Computed values

| formula | space group | system | functional | remark | result |
|---|---|---|---|---|---|
| SiCl3 adsorbed on O-precovered (8.9 nm⁻²) Si-terminated Mo3Si(110) | - | cell cross-section 1.35 nm^2 | optB88-vdW//rev-vdW-DF2 | the same calculation in rev-vdW-DF2 missed its lab check on clean surfaces; the layer has a lower arrangement that the search missed | formation energy taking HCl(g), SiH4(g) and H2(g) as reference states -3.02 eV |
| near-interface O vacancy in HfSiO4/Si(001) | - | 2.7 Å into the amorphous HfSiO4 from interface 1, the upper (001) face of Si against HfSiO4, total charge 0, reaction: the O vacancy + H2 → 2 H on its cations | HSE | one path at one site in one model; an end point may not be fully relaxed; more than one step, with one saddle converged; the path dips below its end; the end differs between HSE06 and r2SCAN; not checked against measurements | reverse barrier 1.46 eV |
| RuO2 | P42/mnm | B trapped at a vacancy of O, B next to 4 O, including the vacancy's formation, B taken from B2H6 with release of H2, removed O referred to the pure element | r²SCAN | not checked against measurements; run without spin, though r2SCAN would give the crystal moments | energy of solution ΔE_sol (ZPE not included) 1.91 eV; E_sol (with ZPE) 1.62 eV |
| a-InGaZnO4 (cooling rate 3 K/ps) | - | O atom (neighbours Ga at 2.11 Å (which has 5 O), In at 2.16 Å (5 O), In at 2.18 Å (5 O), In at 2.20 Å (6 O); 3.09 Å from the defect) at an O vacancy (charge +2; the missing O was bonded to 1 Ga and 2 Zn; nearest metals Zn at 2.1 Å, Ga at 2.1 Å, Zn at 2.9 Å, In at 2.9 Å and Ga at 3.1 Å) | r²SCAN ΔSCF | not checked against measurements; a learned potential made the glass; includes a lasting rearrangement of the glass; without the cell's charged background, about 0.2 eV higher per unit of positive charge | ΔBE(O 1s) relative to the O mean in the defect-free film -0.42 eV |
| platinum cobaltate (PtCoO2) | R-3m | cleavage fracture on (0001) planes, delafossite, cut between planes 2.00 Å apart, O-terminated on one side and Pt-terminated on the other | PBEsol on rescaled r²SCAN geometries | not checked against measurements | Griffith work of fracture after relaxation in a 1×1 in-plane cell (both fracture surfaces together) 4.14 J m-2; unrelaxed cleavage energy (total for both faces) 4.32 J m-2; maximum traction under rigid separation (estimated at the r2SCAN peak-traction opening) 42.2 GPa |
| reaction Al(C2H5)2(EtCp)* → Al(C2H5)(EtCp)* + C2H5* on Al/Co-terminated CoAl(110) | - | - | harmonic transition-state theory on RPBE//rev-vdW-DF2 | an adsorbate's ring lies on the surface, and has nearly left its metal | log10 k_fwd (s⁻¹) at 200 °C 12.3; log10 k_fwd (s⁻¹) at 300 °C 12.4; log10 k_fwd (s⁻¹) at 400 °C 12.4 |
| a free-standing (001) film of 3 cation layers cut from polar orthorhombic (Pca21) Hf0.5Zr0.5O2 | - | polar axis c, Hf and Zr in alternate planes, 1×2 cell, with 1 × (O²⁻ added on the positive face and O²⁻ taken off on the negative face) per 53 Å² cell | r²SCAN on r²SCAN+rVV10 geometries | not checked against measurements; the bare film is only metastable; it may have no barrier to the lower form; only metastable | energy change relative to the bare film per pair of surface charges added (negative = favorable) -2.027 eV |
| reaction SiH2I2* → SiHI2* + H* on Si-terminated C54-TiSi2(111) precovered with 3.9 (Cp) per nm² | - | cell cross-section 1.82 nm^2 | rev-vdW-DF2 | this method missed its lab check on clean surfaces' barriers; the layer has a lower arrangement that the search missed; the layer rearranges into a higher form than its reference, and a lower one may exist; any barrier to entering the layer is left out; only an estimate, as no saddle converged | energy of the activated complex relative to the reactant in the gas phase 0.60 eV |
| α-aluminium oxide | R-3c | calcium–calcium complex (CaAl–CaAl), global-minimum configuration found for each charge state | r²SCAN | the supercell may bias an open shell's anisotropy; not checked against measurements | slope of defect formation energy vs. (001) biaxial tensile strain, charge state -1, Fermi level at VBM -829 meV/%; rate of change of the formation energy with uniaxial-stress tensile strain along [100], q = -1, Fermi energy at the valence band edge, lowest value over orientations -337 meV/%; maximum strain derivative of the defect formation energy over orientations, uniaxial tension along [100], charge state -1, Fermi level at the VBM -263 meV/% |
| bare (111)-oriented rhodium surface | - | surface Rh atom (bonded to 9 Rh, and to I of the adsorbate; 0.1 Å above the adsorbate-free surface's top heavy atom; one of 3 alike) beside intact adsorbed HI, at a coverage of 1.01/nm² | RPBE ΔSCF on r²SCAN+rVV10 geometries | its lab check passed, but had no case like this; at best metastable, as a reacted form is lower | Rh 3d5/2 binding energy (referenced to the Fermi level, calibrated to one measured line) 306.87 eV; EB(Rh 3d5/2) − EB(substrate Rh 3d5/2) -0.35 eV |
| amorphous GeSe2 network | - | one HF molecule, bottleneck of one cell, d(center–nearest atom) = 2.61 Å in the unperturbed host, guest–host d_min = 2.14 Å for H···Se | r²SCAN+rVV10 | not checked against measurements; a learned potential made the glass | activation energy for permeation, from the gas phase to the top of the easiest path through the glass -0.02 eV; diffusion activation energy ED (maximum along the most favourable pathway through the glass, measured from the most stable site) 0.43 eV; ΔZPE (permeation barrier) 0.05 eV |
| Ti2AlC | P63/mmc | vacancy-mediated tin diffusion, on the Al sublattice, in a pair with one Al vacancy | RPBE on r²SCAN geometries | not checked against measurements; activation energies built on it missed their lab check | migration energy in the (001) plane 0.82 eV; maximum saddle-point energy of the dopant-moving jumps, with the lowest dopant–vacancy pair as zero 0.74 eV |
| MgF2(110) | - | reaction Mg(dmae)* + F* → Mg vacancy + MgF(dmae)(g) (dmae = 2-dimethylaminoethoxide) at a top Mg atom (originally bonded to 5 F), 1.58 nm² cell | RPBE//r²SCAN+rVV10 | not checked against measurements | desorption energy (E_des) of the etch product 3.85 eV |
| adsorbed Cr monomer on Si(100)-(2×1) with one Cl at each end of every surface dimer | - | - | rev-vdW-DF2 | the same calculation in r2SCAN+rVV10 missed its lab check on metal adatoms; the adatom is metastable, as it's lower once it enters or rearranges the surface | energy change on adsorbing an isolated atom on the surface (negative if bound) -1.848 eV |
| bare Ge(100) p(2×2) surface with tilted dimers | - | surface Ge atom (bonded to 4 Ge, and to Ti of the adsorbate; 1.7 Å below the adsorbate-free surface's top heavy atom) beside the adsorbed product of the step TiCl4 → TiCl3* + Cl*, at a coverage of 0.78/nm² | r²SCAN+rVV10 | the product may have lower forms | lower end of the Ge–Ge bond-length range 2.47 angstrom; longest Ge–Ge bond length 2.53 angstrom; substrate–adsorbate bond distance d(Ge–Ti) 3.00 angstrom |
| hexagonal gallium(III) nitride | - | sulfur dopant on a nitrogen site (SN), charge +1, C3v symmetry, local vibrational mode: the highest of 2, in a phonon gap | RPBE at r²SCAN's lattice | its lab check passed, but had no case like this | harmonic frequency 401 1/cm |
| amorphous InZnO_x (In/Zn = 1/3) | - | O atom (neighbours Zn at 1.98 Å (which has 4 O), Zn at 1.98 Å (4 O), In at 2.07 Å (5 O), Zn at 2.14 Å (5 O)), pristine, quenched model 4, 1 eV broadening, energies calibrated against the measured ZnO peak | LAK with a full core hole on r²SCAN geometries | such values missed their lab check; a learned potential made the glass | O K-edge onset energy (σ = 0.25 Mb) 531.81 eV; O K-edge absorption centroid position in the 528–548 eV window 538.55 eV; O K-edge NEXAFS peak position (1st of 2) 535.1 eV; E_peak (O K-edge XAS, 2nd of 2 peaks) 537.3 eV |
| a-InGaZnO (In:Ga:Zn = 1:4:1) | - | Ga atom (bonded to 4 O; 3.74 Å from the defect) at an O vacancy (charge 0; the missing O was bonded to 1 In, 1 Ga and 1 Zn; nearest metals Ga at 1.5 Å, In at 1.6 Å, Zn at 2.2 Å, Ga at 3.3 Å and Ga at 3.6 Å) | r²SCAN | such values missed their lab check; a learned potential made the glass | ⁷¹Ga QCC (C_Q) 15.9 MHz; quadrupolar asymmetry parameter ηQ 0.44 |
| α-cristobalite SiO2(101) with 4.9 single silanols per nm² | - | band of the O-H stretch of OH bonded to Si (one mode per cell) at the reacting site before the step O-MoOCl3* + H → O-MoOCl2* + HCl (earlier: MoOCl4 binds at O-H and loses Cl as HCl), 1.6 nm² cell | rev-vdW-DF2 | not checked against measurements | IR intensity per cell with the field normal to the surface 9.2 km/mol |
| the third intermediate in the aqueous cleavage of the Si-O bond of SiF3-OSi(OH)3 (a cluster model of SiO2) by F⁻ | - | 2 further explicit waters, etchant at 1 mol/L, associative path; at this point: adduct | ωB97M-V/SMD//B3LYP-D4 | - | Wiberg bond index of the Si–O bond to the leaving group 0.20; intrinsic atomic orbital (IAO) charge on the Si center 2.00 e; IAO atomic charge on the departing O atom -0.85 e |
| cubic indium(III) phosphide | F-43m | oxygen–nitrogen complex (OP–NP), charge state 0, total spin 1/2, point group approx. Cs | PBEsol on HSE06 geometries | - | combined contribution of all indium atoms to the net spin magnetisation 0.46 electrons; combined contribution of all nitrogen atoms to the net spin magnetisation 0.08 electrons; combined contribution of all oxygen atoms to the net spin magnetisation 0.07 electrons; combined contribution of all phosphorus atoms to the net spin magnetisation 0.38 electrons |
| a shorted capacitor of wurtzite GaN (0001) between V-ended VN(111) electrodes | - | 8 cation planes thick, rock-salt VN strained to fit the film, single domain, at the interface that the polarization points away from | r²SCAN+rVV10 | not checked against measurements; an interface reacted | height of the first electrode layer above the film's outermost cations 2.32 angstrom; vertical buckling in the electrode's terminating layer at the interface 0.18 angstrom; area-normalized Bader charge of the adjacent half-electrode 9.26 e/nm²; avg. Bader charge, outermost film N -1.57 e; maximum protrusion of film nitrogen beyond the film's outermost cations 1.16 angstrom |
| Mn_Al substitutional defect at the Σ7 (321)[-111] symmetric tilt GB in RuAl (CsCl type) | - | solute at the most compressed Al site of the GB, 1 atom per 1.00 nm² | r²SCAN | not checked against measurements | ΔE_seg from a substitutional site in bulk RuAl (negative = attractive) 0.10 eV |
| N2O* dissociation to NO* + N* on CO/Ir(111) with 7.8 CO species/nm² | - | cell cross-section 1.03 nm^2 | rev-vdW-DF2 | the barrier may be too high, as the path starts above the reactants' lowest state; the layer rearranges into a higher form than its reference, and a lower one may exist | stretched N–N distance of the dissociating bond in the transition state 2.27 angstrom; magnitude of the TS imaginary frequency with the slab atoms held fixed 107 1/cm; net QTAIM charge on the adsorbate in the transition state -0.74 e; ZPE correction to the forward barrier -0.04 eV |
| amorphous InGaO_x (In/Ga = 3/1) | - | In atom (neighbours O at 2.03, 2.10, 2.10, 2.20 and 2.34 Å; nearest metal Ga at 3.19 Å; 2.36 Å from the defect) at an O vacancy (charge +2; the missing O was bonded to 2 In and 2 Ga; nearest metals Ga at 2.2 Å, Ga at 2.3 Å, In at 2.3 Å, In at 2.4 Å and Ga at 3.6 Å) | LAK on r²SCAN geometries | such values missed their lab check, which had only other elements; a learned potential made the glass | QCC C_Q for In-115 -251 MHz; quadrupolar asymmetry parameter ηQ 0.66 |
| a-InGaZnO (In:Ga:Zn = 3:2:1) | - | O atom (bonded to 3 In and 1 Zn; 3.62 Å from the defect) at an O vacancy (charge +2; the missing O was bonded to 1 In, 1 Ga and 1 Zn; nearest metals In at 2.2 Å, Ga at 2.5 Å, Zn at 2.7 Å, Zn at 2.7 Å and In at 3.5 Å) | r²SCAN | not checked against measurements; a learned potential made the glass; without the cell's charged background, about 0.2 eV higher per unit of positive charge; with the core hole its sign may differ | initial-state O 1s core-level binding energy shift relative to the O average in the defect-free film -0.16 eV; initial-state O 1s core-level binding energy shift relative to the same atom in the defect-free structure 0.02 eV |
| bare (111)-oriented nickel surface | - | ordered monolayer of the thiol C6HF5S (R-SH → RS* + ½ H2, R = pentafluorophenyl), molecules packed at 3.21 per nm², 2 to a cell | rev-vdW-DF2 | - | mean number of surface anchoring bonds 3 per molecule; average S–Ni bond length (molecule–surface) 2.23 angstrom |
| P21/c monoclinic phase of HfO2 with La dopants on 6.25% of cation sites and Ta co-dopants on 6.25% | - | epitaxially strained to the (001) plane of the polar phase at -2% biaxial strain, in its own lowest-energy orientation, single Hf28La2Ta2O64 SQS | HSE06 on r²SCAN+rVV10 geometries | not checked against measurements | calculated E_gap (counting any defect levels) 5.2 eV |
| the aqueous cleavage of the Si-N bond of Si(NH2)3-NHBH2 (a cluster model of SiBN) by water (helped by H3PO4) | - | 3 further explicit waters, etchant at 1 mol/L, associative path | PBE0-D3(BJ)/SMD//B3LYP-D4 | this method missed its lab check; the change with temperature is unreliable; probably overstates the barrier, as another protonated group would leave first; ωB97M-V's Si-N barriers are far below those from measured etch rates | decadic logarithm of the Eyring–Polanyi rate per bond in s⁻¹ at 80 °C with etchant at 1 mol dm⁻³ -1.6; decadic logarithm of the Eyring–Polanyi rate per bond in s⁻¹ at 160 °C with etchant at 1 mol dm⁻³ 1.2 |
| amorphous GaZnO_x (Ga/Zn = 2/1) | - | O atom (of those within 4 Å) whose 1s level changes most at an O vacancy holding one H (charge -1; with two electrons trapped on metals) | HSE06 ΔSCF on r²SCAN geometries | not checked against measurements; a learned potential made the glass; some sites may ionize in a larger cell; some sites include a lasting rearrangement of the glass | dispersion (1 s.d.) of oxygen 1s core-level shifts among 26 sites 0.42 eV |
| shorted capacitor of wurtzite Al0.67Sc0.33N (0001) on Pt(111) and under Hf-ended HfN(111) | - | 8 cation planes thick, ordered alloy with zigzag chains of the rarer cation, fcc Pt and rock-salt HfN strained to fit the film, abrupt single-domain model, polarized away from the top interface | LDA on r²SCAN+rVV10 geometries | the same calculation in HSE06 missed its lab check | conduction-band offset from the electrode Fermi level (P away from the interface) 0.66 eV; electron barrier height for polarization directed toward the interface 1.87 eV; hole Schottky barrier height with polarization pointing away from the interface 2.20 eV; hole Schottky barrier height with polarization pointing toward the interface 0.99 eV |
| beta-gallia | C2/m | zinc–carbon complex (ZnGa–CO), charge 0, spin 1/2, on the Ga site with 4 O at a mean 1.84 Å and the O site with 3 Ga at a mean 1.87 Å, about C1 symmetry, nucleus: Ga with 4 O at 1.92 to 2.18 Å and 1 C at 2.00 Å, 2.0 Å from the atom with the most spin | r²SCAN on HSE06 geometries | the isotropic part lacks core polarization; in a test radical the isotropic part was over 25% off the all-electron value | ⁶⁹Ga isotropic hyperfine coupling -90.3 MHz; ⁶⁹Ga anisotropic hyperfine parameter b (A∥ = a + 2b) 4.42 MHz |